Simulation summary

harmonic transition-state theory on r2SCAN+rVV10//rev-vdW-DF2 run on the reaction Ru(dmbd)(CO)3* → Ru(dmbd)(CO)2* + CO* on Ru(0001) precovered with 1.3 dmbd per nm², 1.59 nm² cell, dmbd: 2,3-dimethylbutadiene (remark: the same calculation in rev-vdW-DF2 missed its lab check on clean surfaces' barriers; a ligand is bound by another atom than usual; may be too fast, as any rise to the separated fragments isn't counted) finished: decadic logarithm of the forward rate coefficient in s⁻¹ at 200 °C = 11.7, decadic logarithm of the forward rate coefficient in s⁻¹ at 300 °C = 12.1, decadic logarithm of the forward rate coefficient in s⁻¹ at 400 °C = 12.3
harmonic transition-state theory on optB88-vdW//rev-vdW-DF2 run on the reaction MoO2(acac)2* → MoO2(CH3C(O)CC(CH3)O)(acac)* + H* on Mo(110) precovered with 11.4 Si per nm², 1.75 nm² cell, acac: acetylacetonate (remark: the same calculation in rev-vdW-DF2 missed its lab check on clean surfaces' barriers; the barrier may be too high, as the path starts above the reactants' lowest state; may be too fast, as any rise to the separated fragments isn't counted) finished: decadic logarithm of the forward rate coefficient in s⁻¹ at 200 °C = -10.0, decadic logarithm of the forward rate coefficient in s⁻¹ at 300 °C = -6.8, decadic logarithm of the forward rate coefficient in s⁻¹ at 400 °C = -4.6, reactive sticking coefficient at 300 °C (log10) = 0.0